Computed values

Calculations on the (1-10) surface of Al3 Ca2 F1 O6 in P-1 with r2SCAN+rVV10 yield an ionization energy of 6.14 eV. With r²SCAN, we obtain for the (110) surface of ZnO in F-43m an ionization energy of 6.08 eV. When ZnO (P63mc) is measured, the ionisation energy is 7.82 eV (photoemission threshold). Calculations on the (10-1) surface of Al2 Ca1 O4 in P2<sub>1</sub> with r²SCAN yield an ionization energy of 6.89 eV. Calculations on the (100) surface of Cu2 O3 Si1 in Cmc2<sub>1</sub> with r²SCAN yield an ionization energy of 4.90 eV. Calculations on the (30-2) surface of ordered Mg<sub>0.4</sub>Hg<sub>0.2</sub>Zn<sub>0.4</sub>Se in C2 with r²SCAN yield an ionization energy of 6.09 eV. Calculations on the (20-1) surface of AsIO5 in C2/c with r²SCAN yield an ionization energy of 7.52 eV. With r²SCAN, we obtain for the (011) surface of Ca1 Ga2 S4 in Cccm an ionization energy of 6.78 eV. Calculations on the (010) surface of Mg2 S3 Zn1 in Cc with r2SCAN+rVV10 yield an ionization energy of 6.71 eV. Calculations on the (001) surface of ordered Sn<sub>0.75</sub>Si<sub>0.25</sub>O<sub>2</sub> in Immm with r²SCAN yield an ionization energy of 7.52 eV. Calculations on the (100) surface of ordered Ta<sub>0.5</sub>Nb<sub>0.5</sub>ON in P2<sub>1</sub> with r²SCAN yield an ionization energy of 7.02 eV. Calculations on the (110) surface of C1 Dy2 O5 in Cmcm with r²SCAN (remark: 4f levels left out) yield an ionization energy of 6.73 eV. Calculations on the (102) surface of BeZnSn2As4 in I-42m with r2SCAN+rVV10 yield an ionization energy of 5.27 eV. Calculations on the (102) surface of Cu1 O2 Rb3 in P4<sub>1</sub>2<sub>1</sub>2 with r²SCAN yield an ionization energy of 1.65 eV. Calculations on the (100) surface of Ca3 N4 U1 in I4/mmm with r²SCAN yield an ionization energy of 3.06 eV. With r²SCAN, we obtain for the (103) surface of La2 O2 Te1 in I4/mmm an ionization energy of 3.63 eV. With r²SCAN, we obtain for the (001) surface of F4 La1 Tl1 in P4/mmm an ionization energy of 6.42 eV. Calculations on the (01-1) surface of Bi1 O4 Zr1 in P-1 with r²SCAN yield an ionization energy of 6.07 eV. With r2SCAN+rVV10, we obtain for the (111) surface of cubic K<sub>3</sub>AlF<sub>6</sub> an ionization energy of 5.97 eV. With r²SCAN, we obtain for the (11-1) surface of NaInSi2O6 in C2/c an ionization energy of 6.49 eV. With r2SCAN+rVV10, we obtain for the (110) surface of Ho3AlS6 in Cmc21 (remark: 4f levels left out) an ionization energy of 6.04 eV. With r2SCAN+rVV10, we obtain for the (100) surface of Hf1 N4 Zr2 in Pnma an ionization energy of 5.66 eV. Calculations on the (121) surface of BeGa2O4 in Pnma with r2SCAN+U yield an ionization energy of 7.15 eV. Calculations on the (001) surface of Cu1 Ga1 Hg2 Te4 in I-42m with r2SCAN+rVV10 yield an ionization energy of 4.86 eV. Calculations on the (21-31) surface of Mn3 O6 Te1 in R-3 with r²SCAN yield an ionization energy of 4.78 eV. Calculations on the (01-12) surface of InAl2F9 in P-3c1 with r²SCAN yield an ionization energy of 8.88 eV. Calculations on the (10-1) surface of Ge1 O20 Ti9 in C2/m with r²SCAN yield an ionization energy of 7.74 eV. With r2SCAN+rVV10, we obtain for the (100) surface of Ge1 La2 Te4 in C2/m an ionization energy of 5.44 eV. With r2SCAN+rVV10, we obtain for the (010) surface of Rb2Zn3SiP4 in C222 an ionization energy of 1.69 eV. Calculations on the (102) surface of ordered CdTe<sub>0.25</sub>Se<sub>0.75</sub> in I-42m with r2SCAN+rVV10 yield an ionization energy of 5.82 eV. With r²SCAN, we obtain for the (0001) surface of Ir1 Nd6 O12 in R-3 (remark: 4f levels left out) an ionization energy of 5.39 eV. Calculations on the (11-20) surface of AgRhS2 in R3m with r2SCAN+rVV10 yield an ionization energy of 5.46 eV. With r²SCAN, we obtain for the (111) surface of Cs3 I1 O5 in Cmcm an ionization energy of 3.59 eV.